r2SCAN+U run on NiMn2Fe3(PO4)6 in #1 finished: ⟨q_Bader⟩(Ni) = 1.58 e, ⟨q_Bader⟩(Mn) = 1.93 e, ⟨q_Bader⟩(Fe) = 2.05 e, ⟨q_Bader⟩(P) = 3.90 e, ⟨q_Bader⟩(O) = -1.46 e
r2SCAN+rVV10 shifted to the HSE06 gap run on Cs6Po2Se in #71 finished: theoretical onset–gap separation (E_onset − E_gap) = 0.46 eV, E_onset (direct absorption, α = 10/μm) = 3.22 eV, α at 589 nm (direct transitions only) = 0.00 per μm, photovoltaic efficiency limit of a 0.5 μm film from direct optical transitions = 8.4 %
r2SCAN+rVV10 run on BaLa5S6 in C2/m finished: hyperbolic spectral bandwidth Δ(ħω) = 0.00 eV, absorptive part ε_2 of the interband dielectric function averaged from 800 to 2500 nm = 2.7
DFT (r2SCAN) run on Mg4Cu2Zn in #166 finished: bare Drude plasma energy = 6.81 eV, lowest unscreened intraband plasma energy over electric-field directions = 6.35 eV, lowest volume plasmon energy E_p = 11.54 eV, localized surface plasmon resonance quality factor −ε_1/ε_2 at 633 nm = 0.55, solar absorptance α_s (opaque) = 21 %, luminous transmittance of a 10 nm thick film = 17 %